First-principles data

Within hybrid DFT (HSE06), tetragonal P42/nmc HfO₂ with Ti substituting 9.38% of the cations (0 GPa, Hf₂₉Ti₃O₆₄ quasirandom supercell, single configuration) (remark: the same calculation in r2SCAN+rVV10 missed its lab check; the tetragonal cell is distorted, and is tetragonal only on average; the cell is held, and may deform if free; linear only in small fields) is found to have a mean strain-clamped static permittivity, electronic plus ionic of 46.1, a smallest principal component of the clamped static dielectric tensor of 18.0, a middle eigenvalue of the static dielectric tensor at fixed strain of 48.2 and a maximum principal value of the clamped static dielectric tensor (constant strain) of 72.0.
Within DFT-LDA, perovskite SrHfO₃ with 1 Y substituting for Hf and 1 H interstitial per 8 formula units (most favorable arrangement found, cell and ions relaxed, space group P1, pseudo-cubic axes with a ≤ b ≤ c, monodomain fixed-strain response at 0 K) (remark: the same calculation in r2SCAN+rVV10 missed its lab check) is found to have a mean zero-frequency dielectric permittivity ε(0) of 28.2, a total (electronic + ionic) dielectric constant along a of 27.8, a static permittivity ε_b of 27.5 and a total (ionic + electronic) dielectric constant in the c direction of 29.3.
polar orthorhombic (Pca21) HfO2 with Al on 6.25% of the cation sites, compensating vacancies on 1.56% of the O sites and uncompensated vacancies on 3.12% of the O sites (stress-free, one quasi-random Hf30Al2O61 cell) was studied in DFT (r2SCAN) (remark: not checked against measurements), where its mean strain-clamped static permittivity, electronic plus ionic equals 21.8, its orientationally averaged ε_∞ equals 4.96, its long-axis (a) static dielectric constant, strain-clamped equals 19.3, its low-frequency dielectric constant along [010], clamped cell equals 23.6 and its polar-axis (c) static dielectric constant, strain-clamped equals 22.7.
orthorhombic Pca2_1 HfO₂ with La and Ti on 12.5% and 6.25% of the cation sites and compensating V_O on 3.12% of the O sites (0 GPa, Hf₂₆La₄Ti₂O₆₂ quasirandom supercell, single configuration) was studied in DFT-LDA (remark: the polar phase is strongly distorted), where its mean strain-clamped static permittivity, electronic plus ionic equals 27.8, its long-axis (a) static dielectric constant, strain-clamped equals 24.6, its low-frequency dielectric constant along [010], clamped cell equals 26.9 and its polar-axis (c) static dielectric constant, strain-clamped equals 32.0.
polar o-Hf₀.₅Zr₀.₅O₂ with 6.25% of the cations replaced by Sn ((001) thin film under +2% biaxial strain, one quasirandom Hf₁₅Zr₁₅Sn₂O₆₄ supercell) was studied in DFT (r2SCAN) (remark: not checked against measurements), where its mean strain-clamped static permittivity, electronic plus ionic equals 26.2, its ε_⊥ (static, normal to the film plane, fixed strain) equals 28.0, its orientationally averaged ε_∞ equals 4.82, its long-axis (a) static dielectric constant, strain-clamped equals 20.2, its low-frequency dielectric constant along [010], clamped cell equals 30.3 and its polar-axis (c) static dielectric constant, strain-clamped equals 28.0.
Within DFT (PBEsol), perovskite SrTiO3 with 6 Zr for Ti in 8 formula units (one quasi-random cell, stress-free, space group P21, pseudocubic axes a ≤ b ≤ c, single domain at 0 K and fixed strain) (remark: the same calculation in r2SCAN+rVV10 missed its lab check; the cell is polar, so this may be a frozen ferroelectric's response; omits the quantum motion that keeps real SrTiO3 non-polar) is found to have a mean zero-frequency dielectric permittivity ε(0) of 51.5, a total (electronic + ionic) dielectric constant along a of 62.1, a static permittivity ε_b of 54.0 and a total (ionic + electronic) dielectric constant in the c direction of 38.4.
monoclinic (P21/c) HfO2 with Ce on 6.25% of the cation sites (stress-free, one quasi-random Hf30Ce2O64 cell) was studied in hybrid DFT (HSE06), where its mean strain-clamped static permittivity, electronic plus ionic equals 17.8, its smallest principal component of the clamped static dielectric tensor equals 15.2, its middle eigenvalue of the static dielectric tensor at fixed strain equals 18.2 and its maximum principal value of the clamped static dielectric tensor (constant strain) equals 20.0.
Within hybrid DFT (HSE06), orthorhombic Pca2_1 Hf₀.₅Zr₀.₅O₂ with La and Al on 3.12% and 3.12% of the cation sites and compensating V_O on 1.56% of the O sites (0 GPa, Hf₁₅Zr₁₅LaAlO₆₃ quasirandom supercell, single configuration) is found to have a mean strain-clamped static permittivity, electronic plus ionic of 23.1, a long-axis (a) static dielectric constant, strain-clamped of 20.7, a low-frequency dielectric constant along [010], clamped cell of 23.8 and a polar-axis (c) static dielectric constant, strain-clamped of 24.8.
Sn-doped anatase TiO₂ (1 Sn replacing Ti per 8 f.u.) ((101) film at -2% biaxial strain, space group Cm, the ideal anatase cell's axes, single domain at 0 K and fixed strain) was studied in DFT (PBEsol) (remark: the same calculation in r2SCAN+rVV10 missed its lab check), where its mean zero-frequency dielectric permittivity ε(0) equals 43.3, its static k value in the film thickness direction equals 66.8, its total (electronic + ionic) dielectric constant along a equals 66.3, its static permittivity ε_b equals 39.8 and its total (ionic + electronic) dielectric constant in the c direction equals 23.8.
monoclinic (P21/c) Hf0.5Zr0.5O2 with Ca on 3.12% of the cation sites and compensating vacancies on 1.56% of the O sites (clamped to the polar phase's (111) plane at 0% biaxial strain, in its own lowest orientation, one quasi-random Zr16Hf15CaO63 cell) was studied in DFT (PBEsol) (remark: not checked against measurements; the monoclinic phase is strongly distorted), where its mean strain-clamped static permittivity, electronic plus ionic equals 27.0, its low-frequency clamped dielectric constant normal to the film, long axis at about 55° and twofold axis at about 55° to the normal, normal within its acute angle equals 22.7, its orientationally averaged ε_∞ equals 5.06, its smallest principal component of the clamped static dielectric tensor equals 17.3, its middle eigenvalue of the static dielectric tensor at fixed strain equals 24.3 and its maximum principal value of the clamped static dielectric tensor (constant strain) equals 39.4.
Within DFT-LDA, rutile TiO₂ with 2 Al_Ti and 1 V_O per 8-f.u. cell (lowest arrangement found, (110) film strained 50% of the way to the lattice of RuO2, space group Cm, the ideal rutile cell's axes a ≤ b, single domain at 0 K and fixed strain) (remark: the same calculation in r2SCAN+rVV10 missed its lab check; undoped rutile TiO2 comes out much too soft) is found to have a mean zero-frequency dielectric permittivity ε(0) of 52.3, a static k value in the film thickness direction of 34.1, a total (electronic + ionic) dielectric constant along a of 32.4, a static permittivity ε_b of 32.4 and a total (ionic + electronic) dielectric constant in the c direction of 92.3.
monoclinic Hf₀.₅Zr₀.₅O₂, space group P21/c, with Ce substituted on 6.25% of the cation sublattice (in-plane cell vectors of the polar phase's (111) plane scaled by -1% biaxial strain, own orientation of lowest energy, one special quasi-random Hf₁₅Zr₁₅Ce₂O₆₄ cell) was studied in DFT (r2SCAN) (remark: not checked against measurements; the monoclinic phase is strongly distorted), where its mean strain-clamped static permittivity, electronic plus ionic equals 26.9, its low-frequency clamped dielectric constant normal to the film, long axis at about 55° and twofold axis at about 55° to the normal, normal within its acute angle equals 24.6, its orientationally averaged ε_∞ equals 4.82, its smallest principal component of the clamped static dielectric tensor equals 17.3, its middle eigenvalue of the static dielectric tensor at fixed strain equals 24.9 and its maximum principal value of the clamped static dielectric tensor (constant strain) equals 38.5.